Calculated properties

Compound & Space group & System & Method & Remark & Result \\
\hline
Pb₄O₂SBr₂ & C2/m, #12 & (010)-oriented surface, 8.1 Å film & DFT (r2SCAN) & - & conduction band minimum below the vacuum level 2.87 eV \\
TaO2 & P21/c & - & hybrid DFT (HSE06) & doubtful: it includes the strain energy of another functional's geometry & heat of formation -2.70 eV per atom \\